DFT results

monoclinic (P21/c) Hf0.5Zr0.5O2 with W on 6.25% of the cation sites and compensating vacancies on 3.12% of the cation sites (stress-free, one quasi-random Zr15Hf14W2O64 cell) was studied in DFT (LDA) (remark: not checked against measurements), where its relative energy (polar Pca2_1 phase = 0) equals -36.3 meV per formula unit.

Within DFT (LDA), P21/c Hf<sub>0.5</sub>Zr<sub>0.5</sub>O<sub>2</sub> with 12.5% of the cations replaced by La and 12.5% by Ta (stress-free, one quasi-random Hf12Zr12La4Ta4O64 cell) (remark: not checked against measurements; the polar phase is strongly distorted) is found to have a relative energy (polar Pca2_1 phase = 0) of -2.1 meV per formula unit.

the nonpolar orthorhombic Pbcn polymorph of Hf<sub>0.5</sub>Zr<sub>0.5</sub>O<sub>2</sub> (stress-free, one quasi-random Hf16Zr16O64 cell) was studied in DFT (LDA) (remark: not checked against measurements), where its relative energy (polar Pca2_1 phase = 0) equals 143.6 meV per formula unit.

Within DFT (r2SCAN), co-substituted antipolar Pbca-ZrO<sub>2</sub> with Ga at a cation fraction of 12.5% and F at an anion fraction of 6.25% (stress-free, one quasi-random Zr28Ga4O60F4 cell) (remark: not checked against measurements) is found to have a relative energy (polar Pca2_1 phase = 0) of 19.1 meV per formula unit.